Calculated properties

Within r2SCAN+rVV10, a (010) slab of Y<sub>2</sub>CrMoCSi<sub>2</sub> (Cm) (7.4 Å film) (remark: doubtful: it includes the strain energy of another functional's geometry) is found to have a surface energy σ of 2.40 J/m².
NbTeBr3 (P2/c) was studied in HISS, where its calculated width of the largest electronic gap close to E<sub>F</sub> equals 1.964 eV and its calculated electronic gap between occupied and empty levels equals 1.964 eV.